First-principles data

1. Cu2AuAg (space group Pmm2), biaxial ε_∥ = -0.5%, (001) plane: DFT (PBEsol) lattice constant a 2.737 Å, lattice constant b 4.310 Å, lattice constant c 4.847 Å, density 12.54 g/cm³, mean distance to the nearest neighbour 2.677 Å, shortest distance from Ag to its first shell of neighbours 2.682 Å
2. FePd (space group R-3m): DFT (PBE) lattice constant a 2.718 Å, lattice constant c 13.05 Å, density 9.684 g/cm³, mean distance to the nearest neighbour 2.682 Å
3. ScNbSn4 (space group F222), biaxial ε_∥ = +3%, (010) plane: DFT (PBEsol) lattice constant a 5.700 Å, lattice constant b 9.310 Å, lattice constant c 10.06 Å, density 7.619 g/cm³, mean distance to the nearest neighbour 2.984 Å, shortest distance from Sc to its first shell of neighbours 2.980 Å
4. Ti (space group Im-3m): DFT (PBE) lattice constant a 3.255 Å, density 4.610 g/cm³, mean distance to the nearest neighbour 2.819 Å, shortest distance from Ti to another atom 2.819 Å [measured: a = 3.33 Å (β (bcc)), density 4.35 g/cm³ (β, high-temperature phase, first solid formed on freezing)]